Mg11InSe8S4(010) slab in P1
functional: r²SCAN
remark: may be polar
surface energy γ: 0.52 J m-2

Sr2PdC6H3 in P-3c1
functional: r²SCAN+rVV10
density: 4.09 g cm⁻³
cohesive energy (E_coh): 5.28 eV/atom
DOS(EF): 0.206 per eV per atom

titanium(IV) nitride in R-3m
functional: r²SCAN
density: 4.23 g cm⁻³
decomposition energy ΔEd (compound minus competing phases): 190 meV per atom
cohesive energy (E_coh): 6.26 eV/atom

W3Ir2ZnC(100) slab in Fd-3m
functional: GGA-PBEsol
vacuum work function: 4.38 eV

SrCeGd11Cu3O24(100) slab in P1
functional: r²SCAN
remark: may be polar
surface energy γ: 1.11 J m-2

W4As in P4/nmm
functional: r²SCAN
average volume per atom: 16.9 Å3/atom

Ba8Al12O25 in P-43m
functional: HSE
theoretical band gap: 1.17 eV

LiY2CuSe4 in Pmn21
functional: r²SCAN
theoretical band gap: 1.89 eV

Co4Si2BP in P1
functional: r²SCAN
average volume per atom: 9.9 Å3/atom

TlLa6Hf10Se6S20 in C2/m
functional: r²SCAN
E_form: -1.97 eV/atom

lanthanum monoiodide in P-6m2
functional: r²SCAN
E_form: -1.22 eV/atom

Ba13B66 in P4/mmm
functional: r²SCAN+rVV10
net spin moment: 0.00 Bohr magnetons per atom

HfSn3O8 in Pmma
functional: r²SCAN
E_form: -2.34 eV/atom

Pd27Te5(110) slab in F-43m
functional: RPBE
DFT (RPBE) adsorption energy for C*: 1.42 eV

ZrTiN2(10-17) slab in R-3m
functional: r²SCAN
surface energy γ: 1.73 J m-2

Cd4TeSeS2 in I-42m
functional: r²SCAN+rVV10
net spin moment: 0.00 Bohr magnetons per atom